Computed values

formula; symmetry; case; functional; remark; lowest optical phonon at the zone centre (negative if imaginary) [cm⁻¹]
SnCuSr; #194; -; HSE; -; 54.54
NiNb2; #140; -; PET-OMat-S (machine-learned potential); -; 124.1
Ga5CoU; #123; -; PET-OMat-S (machine-learned potential); -; 98.45
RhCo7; #44; -; MACE-MPA-0 (machine-learned potential); -; 101.0
ordered Pb2MgSe2.5Te0.5; #164; -; PET-OMat-S (machine-learned potential); -; 27.47
Ni5CuFe; #44; -; EAM (force field); -; 72.78
Mg2Pb5Se2Te5; #160; -; MACE-MPA-0 (machine-learned potential); -; 23.12
V3MgO8; #12; -; SevenNet-0 (machine-learned potential); -; -117.7
ordered Mg0.25Zn0.75Se0.25Te0.75; #156; -; GGA-PBEsol; -; 31.39
InRu4Nb3; #166; -; MACE-MPA-0 (machine-learned potential); -; 92.34
Sc4SeS2; #166; -; SevenNet-0 (machine-learned potential); -; 72.56
Y6ScInN8; P2/m; -; MACE-MPA-0 (machine-learned potential); -; 85.53
C10H4F3NO2S; P21/c; at 6 GPa; rVV10; -; 28.97
P2TeSeS; #12; -; PET-OMat-S+D3(BJ) (machine-learned potential); -; 18.02
NiPdCo5Fe7; #99; -; EAM (force field); doubtful: it relaxed to a cell whose proportions differ from the given one's by over 8%; 60.23
CaAsF; Cmcm; -; GGA-PBEsol; -; 96.21